First-principles data

Compound  Space group  System  Theory  Remark  Volume [Å^3/atom]
L12 trinickel aluminide  -  -0.8% (001) biaxial strain  MACE-MPA-0 (machine-learned potential)  -  11.2
V5Ni  Cmmm, no. 65  -  PET-OMat-S (machine-learned potential)  -  13.0
BaNi2P2  I4/mmm, no. 139  +2.4% (001) biaxial strain  hybrid DFT (HSE06)  -  19.1
LiICl2  P63/mmc  -  PBEsol+D4  -  25.6
Cd4MgTe5  Imm2, no. 44  -  PET-MAD-S 1.6 (machine-learned potential)  -  34.9
AgCd2InS4  I-42m, no. 121  under 6 GPa pressure  PBE0  -  23.1
Cu5Ge  R32, no. 155  +2.4% (0001) biaxial strain  r2SCAN+D3(BJ)-ATM  -  12.2
Al2LaInSi  I4mm, no. 107  -  PET-OMat-S (machine-learned potential)  doubtful: it relaxed to a cell whose proportions differ from the given one's by over 8%  22.1
lithium nickel oxide (LiNiO2)  P21/c, no. 14  -  DFT (r2SCAN)  -  8.3
Ca3BAsO3  P63/mmc  -  MACE-MPA-0 (machine-learned potential)  -  16.8
B2Al3N3P2  R3m, no. 160  -  optPBE-vdW  -  11.7
TiZrSn2Bi2  P4mm  -  hybrid DFT (HSE06)  -  23.7
InGa2P3  Imm2, no. 44  -  PET-OMAD-S (machine-learned potential)  -  21.8
Sc2CoAl8  P4/mmm  -  DFT (r2SCAN)  -  16.4
Cs3KAu2P2  Pm  -  hybrid DFT (HSE06)  -  34.3
Zr6Al2P  P-62m, no. 189  -  DFT (r2SCAN)  -  20.5